| Compound | Space group | Method | Result |
|---|---|---|---|
| Al$_{8}$Sn | I4/mmm | HSE06 | calculated band gap 0.00 eV |
| CsRbNiH$_{4}$ | I-4m2 | PET-OMat-S (machine-learned potential) | bulk modulus 13 GPa |